When the reaction Ni(CH2CHCH2)(Cp)* → Ni(Cp)* + CH2CHCH2* on Ni/Si-terminated NiSi(111) precovered with 5.2 Cl per nm² (1.16 nm² cell) is calculated with rev-vdW-DF2 (remark: the layer rearranges into a higher form than its reference, and a lower one may exist; the search may have missed a lower arrangement of the layer), the Ni-C distance in the transition state (breaking bond) is 2.91 Å, the magnitude of the transition state's imaginary frequency (rigid slab) is 78 cm-1, the net Bader charge on the adsorbate in the transition state is -0.40 e and the zero-point correction to the forward barrier is -0.01 eV.

We ran r²SCAN on r²SCAN+rVV10 geometries on an N atom (bonded to 2 C and Hf, and to Ti of the surface) of intact adsorbed HfCp(NMe2)3 on anatase TiO₂(001) hydroxylated to 4.7 terminal OH groups/nm² (coverage 0.78 per nm²) (remark: the real surface's full reconstruction is left out; at best metastable, as a reacted form is lower) and found that its Bader charge of N (ground state) is -1.22 e, its Bader charge of N (with the core hole, counting its charge) is -1.19 e and its adsorbate's gain of Bader electrons with the core hole (which overstates the charge transfer) is 0.21.